DFT results

DD-PBE0 on HSE06 geometries predicts that a La–H defect pair (La_Zr–Hᵢ) in monoclinic ZrO₂ (charge -1, spin 1/2, about C1 symmetry, nucleus: Zr with 7 O at 2.04 to 2.26 Å, 3.34 Å from the atom with the most spin) (remark: hardly checked against measurements for such a metal; this charge is never the stable one; the orbital term is left out, and may be large; the isotropic part lacks core polarization) has a Zr-91 spin-dipolar hyperfine constant A_dip (A∥ = A_iso + 2A_dip) of -1.70 MHz.
HSE06 predicts that Al on Zr's site next to C on O's site in HfZrO4 (Pc) (polar orthorhombic phase, Hf and Zr in alternate (001) planes, charge 0, spin 1/2, on the O site with 1 Hf and 2 Zr at a mean 2.11 Å, about C1 symmetry, nucleus: Zr with 7 O at 2.11 to 2.29 Å, 3.09 Å from the atom with the most spin) (remark: the isotropic part lacks core polarization) has a Zr-91 spin-dipolar hyperfine constant A_dip (A∥ = A_iso + 2A_dip) of -1.22 MHz.